| formula | symmetry | case | experimental value | functional | remark | result |
|---|---|---|---|---|---|---|
| Mg2BaSb2 | P-3m1 | - | - | DFT (r2SCAN) | - | bulk modulus 40 GPa |
| In2TeO6 | P321 | - | - | r2SCANh | - | calculated least direct gap 3.04 eV; calculated band gap with spin-orbit coupling 3.04 eV; density 6.83 g/cm³; energy above competing phases -101 meV/atom |
| Ag2RbAsS4 | I-42m | (100) surface plane | - | DFT (r2SCAN) | - | ionization potential 5.1 eV |
| α-B | R-3m | - | B (phase not stated): bulk modulus 187 GPa | DFT (r2SCAN) | - | bulk modulus 215 GPa |
| RuZnLaSrO6 | F-43m | - | - | hybrid DFT (HSE06) | - | calculated band gap 2.4 eV |
| Sr5V3O12F | P63/m | (11-20) surface | - | DFT (r2SCAN) | - | surface energy 0.8 J/m² |
| TiGe2O6 | P42/mnm | - | - | r2SCANh, of the electrons alone, at long wavelengths | - | birefringence 0.147; refractive index 2.155 |
| MnCo2Al4 | R-3m | - | - | Meep, on r2SCAN | - | wire-grid extinction ratio at 193 nm 20.8 dB; wire-grid transmittance at 193 nm 33 % |
| Ti8C3N4 | C2/m | - | - | r2SCAN+rVV10 | - | bulk modulus 260 GPa |
| ScAl(BO3)2 | R-3 | - | - | Boltzmann equation in r2SCAN | - | share of the lattice thermal conductivity that is tunnelling between modes at 300 K by the Boltzmann equation in r2SCAN 1.79 %; ratio of the lattice thermal conductivity in r2SCAN at 300 K in the best direction to that in the worst 1.15; lattice thermal conductivity in r2SCAN at 300 K in the worst direction 19.79 W/(m K); mean width of the phonons, as a share of their frequency, in r2SCAN at 300 K 0.8 %; mean lattice thermal conductivity at 300 K by the Boltzmann equation in r2SCAN 21.80 W/(m K) |
| Cu2CdSiTe2S2 | Fmm2 | - | - | hybrid DFT (HSE06) | - | calculated band gap 1.2 eV |
| ErPO4 | I41/amd | - | - | DFT (r2SCAN) | 4f moments left out | net magnetic moment 0.0 μB per atom |